Formula; System; Functional; Remark; Result
antipolar Pbca-ZrO2 with 6.25% of the host cations replaced by aluminum and 1.56% of the oxygen sites left vacant to compensate; in-plane lattice fixed to the polar phase's (111) plane at +2% biaxial strain, most stable orientation of this phase, one Zr30Al2O63 special quasirandom structure; r²SCAN+rVV10; -; "volume per cation site 34.28 Å³; mean in-plane stress (positive if tensile) 8.2 GPa"
the reaction MoHCp2* → MoH(Cp)* + (Cp)* on Si-terminated hexagonal MoSi2(10-11); -; rev-vdW-DF2; "this method missed its lab check; the surface itself rearranges; a stray imaginary mode, so a lower structure may lie near; no saddle was found on the path"; energy of the proposed path's top above the adsorbed reactant 0.19 eV
amorphous InZnO_x (In/Zn = 1/2); "Zn atom (bonded to 5 O; to 4 O without the defect; 3.31 Å from the defect) at an O vacancy (charge +2; the missing O was bonded to 1 In and 3 Zn; nearest metals Zn at 2.0 Å, Zn at 2.2 Å, In at 2.4 Å, Zn at 2.7 Å and Zn at 3.3 Å)"; DFT-r2SCAN; "not checked against measurements; a learned potential made the glass; includes a lasting rearrangement of the glass; without the cell's charged background, about 0.2 eV higher per unit of positive charge; with the core hole its sign may differ"; "initial-state Zn 1s binding-energy shift (relative to its element's mean in the defect-free film) -0.32 eV; initial-state Zn 1s binding-energy shift (relative to the same atom without the defect) -0.17 eV"
0.25 ML O(fcc)/Ir(111)-(2×2); C atom (bonded to H, 2 C and Pt, and to Ir of the surface) of intact adsorbed Pt(MeCp)Me3, θ = 0.98 nm⁻²; PBEsol ΔSCF on r²SCAN+rVV10 geometries; its lab check passed, but had no case like this; core-level C 1s binding energy (from the Fermi level, calibrated to one measured line) 284.50 eV
chlorine-passivated Si(100)-2×1 surface with one chlorine atom on each dimer atom; etch step (*Si)2(*SiCl)Si• + SF6(g) → (*Si)2(*SiCl)SiF + SF5(g) (the dangling bond taking F from SF6), 1.18 nm² slab model; RPBE//r²SCAN+rVV10; not checked against measurements; "adsorption energy before reaction (negative if bound) 0.07 eV; reaction energy (from the separated reactants to the separated products) -1.69 eV; reaction energy (from the separated reactants to the adsorbed products, before desorption) -1.63 eV; desorption energy of the gaseous product -0.06 eV"
unsaturated Si bond (backing atoms Ge, Ge, O) in the vicinity of the boundary between HfO2/SiO2 and Si0.75Ge0.25(001) constrained to the Si in-plane lattice parameter; 0.4 Å into the Si0.75Ge0.25 from interface 4, the lower (001) face of Si0.75Ge0.25 against SiO2, total charge +1, reaction: Si-H + H in a bond of the channel → bare Si + H2; DFT-HSE06; "one path at one site in one model; this method missed its lab check"; "forward barrier 1.25 eV; reverse barrier 0.83 eV; reaction energy (final less initial state) 0.42 eV"
4H polytype of SiC (P6₃mc) with indium substituted for 2.78% of its carbon atoms (1.3×10²¹ dopants per cm³); neutral dopant in a periodic supercell, hexagonal site with 4 Si neighbors, undoped r2SCAN lattice parameters, 3m site symmetry, without SOC; DFT-r2SCAN; "not checked against measurements; another form is close in energy, and other methods may prefer it"; "calculated mean energy of the third-lowest minority-spin impurity band in the gap (above the valence band edge) 2.02 eV; calculated bottom of the third-lowest minority-spin impurity band in the gap (above the valence band edge) 1.65 eV; calculated top of the third-lowest minority-spin impurity band in the gap (above the valence band edge) 2.31 eV; filling of the third-lowest minority-spin impurity band in the gap 36 %; share on In of the third-lowest minority-spin impurity band in the gap 31 %; share on In's neighbors of the third-lowest minority-spin impurity band in the gap 25 %"
amorphous SiO2 with 4.1 OH groups/nm²; "O atom (in a molecule with no bond to the surface; bonded to C; accepting 2 H bonds from O) of intact adsorbed HCOOH, θ = 0.69 nm⁻²"; HSE06 ΔSCF on r²SCAN+rVV10 geometries; "not checked against measurements; one small patch, and a learned potential made the glass; the surface is metastable, as it has a lower form"; core-level O 1s binding-energy shift (relative to O bonded to C in gaseous HCOOH) -0.09 eV